At the scalar-relativistic r2SCAN level, an isolated pair of neutral Lu and Os atoms (lowest electronic state found) shows an energy of the second-lowest electron configuration found relative to the lowest at r = 0.45 Å of 0.43 eV, an energy of the second-lowest electron configuration found relative to the lowest at r = 0.5 Å of 0.66 eV, an energy of the second-lowest electron configuration found relative to the lowest at r = 0.6 Å of 0.20 eV, an energy of the second-lowest electron configuration found relative to the lowest at r = 0.7 Å of 0.41 eV, an energy of the second-lowest electron configuration found relative to the lowest at r = 0.8 Å of 0.84 eV and an energy of the second-lowest electron configuration found relative to the lowest at r = 1.8 Å of 0.19 eV. At the harmonic transition-state theory on RPBE//rev-vdW-DF2 level, the reaction Ti(CH3CH(CH3)O)* → Ti* + CH3CH(CH3)O* on Al-terminated γ-TiAl(110) shows a log10 of the forward rate constant in s⁻¹ at 200 °C of 1.1, a log10 of the forward rate constant in s⁻¹ at 300 °C of 3.1, a log10 of the forward rate constant in s⁻¹ at 400 °C of 4.6 and a log10 kb (s⁻¹ per site, unit coverages) at 300 °C of 9.5. At the r2SCAN on r2SCAN+rVV10 geometries level, an N atom (in C6H19N3Sb; bonded to H, 2 C and Sb) of reacted Sb(NMe2)3 (turned into C6H19N3Sb (with H from the slab, on O)) on hydroxylated α-cristobalite SiO2(101) (single silanols, 4.9 OH/nm²) (adsorbate coverage of 0.61 per nm²) (remark: other products may be lower) shows a ground-state partial charge on N from Bader analysis of -1.21 e. At the r2SCAN+rVV10 level, antipolar orthorhombic (Pbca) ZrO2 with Ge on 6.25% of the cation sites (clamped to the polar phase's (111) plane at -1% biaxial strain, in its own lowest orientation, one quasi-random Zr30Ge2O64 cell) (remark: not checked against measurements) shows an energy relative to the polar o-phase (Pca2_1) film of 5.0 meV per formula unit. According to transition-state theory on rev-vdW-DF2//r2SCAN+rVV10 (no better than guessing on published processes), the initial uptake of bis(cyclopentadienyl)ruthenium with no inhibitor on bare Ru(0001) vs. monoclinic ZrO2(-111) hydroxylated to 4.5 nm⁻² bridging OH (10 Pa precursor partial pressure) (remark: this method missed its lab check on sticking probabilities; first steps on ideal surfaces, not a film's selectivity; this approach missed its lab check on selectivity; uptake on Ru(0001) may be too high; uptake on ZrO2 may be too high) has a log10[uptake rate on Ru(0001) / uptake rate on ZrO2] at 150 °C of 19.0, a log10[uptake rate on Ru(0001) / uptake rate on ZrO2] at 250 °C of 16.2 and a log10[uptake rate on Ru(0001) / uptake rate on ZrO2] at 350 °C of 14.3. At the r2SCAN+rVV10 on rescaled r2SCAN geometries level, O bound to the Si vacancy in TiSi (Pnma) (O coordinated by 5 Ti) (remark: not checked against measurements) shows an interstitial O–vacancy binding energy without zero-point correction (positive = attractive) of 3.29 eV and an energy released when the vacancy captures an interstitial O atom (positive if exothermic, with r²SCAN zero-point correction) of 3.32 eV. At the HSE06 + Boltzmann transport with a constant relaxation time level, Li5Sn2 (R-3m) (r2SCAN-relaxed structure) (remark: the same calculation in r2SCAN missed its lab check on Hall coefficients for a constant mean free path) shows a low-field ordinary Hall constant at 295 K for a field applied along the a direction (positive if hole-like) of 4.21 ×10⁻¹⁰ m³/C, a normal Hall coefficient at 295 K in a weak magnetic field parallel to c (negative for n-type conduction) of 3.50 ×10⁻¹⁰ m³/C and a direction-averaged ordinary low-field Hall coefficient RH at 295 K (negative for electrons) of 3.97 ×10⁻¹⁰ m³/C. According to RPBE//rev-vdW-DF2, CCHCHC(C)CCHO* → CCHCHC(C)C* + HCO* on Ru(0001) has an activation barrier relative to the adsorbed reactant of 0.81 eV. According to r2SCAN-D4//ωB97X-D3(BJ), gaseous 4-ClC6H4NH2 (name: 4-chloroaniline) has an adiabatic ionisation potential (AIP) of 7.42 eV. At the LC-ωPBE-D3(BJ)/SMD//B3LYP-D4 level, Si-Ge hydrolysis aided by F⁻ (aqueous, SiGe modeled as the cluster SiH2(GeH3)-GeH3) (1 M etchant, +3 explicit H2O, direct reaction, no adduct formed) (remark: this method missed its lab check; ωB97M-V's barriers for Ge and SiGe are far above those from measured etch rates) shows an activation free energy at 25 °C (largest rise from the reactants or any earlier minimum) of 112.3 kJ mol⁻¹ and a log₁₀(k_TST/s⁻¹) per bond (25 °C, [etchant] = 1 M) of -6.9. According to r2SCAN+rVV10, SrTiO3 (perovskite, 8 f.u.) with Mg-for-Ti substitution (×1) and O vacancy (×1) (zero-stress geometry in P1, lowest-energy atomic arrangement found, axes chosen so that apc ≤ bpc ≤ cpc) (remark: not checked against measurements; the cell is polar, so this may be a frozen ferroelectric's response; its symmetry isn't settled; omits the quantum motion that keeps real SrTiO3 non-polar; includes local shifts around the defects) has an ionic dipole moment per unit volume from formal charges of 3.4 μC cm⁻². At the LAK on r2SCAN geometries level, an In atom (neighbours O at 2.09, 2.10, 2.12, 2.17 and 2.33 Å; nearest metal Ga at 3.14 Å; 2.46 Å from the defect) at an O vacancy (charge +1; the missing O was bonded to 3 In and 2 Zn; nearest metals In at 2.4 Å, Zn at 2.4 Å, In at 2.5 Å, Zn at 2.5 Å and In at 2.6 Å) in a-InGaZnO (In:Ga:Zn = 4:1:1) (remark: a learned potential made the glass; it may ionize in a larger cell; this form is never the stable one in HSE06) shows an integrated s spin density within the atom's PAW sphere of 0.005 electrons, an α minus β p-electron population in the atom's PAW sphere of 0.000 electrons and a nd↑ − nd↓ in the atom's PAW sphere of 0.002 electrons.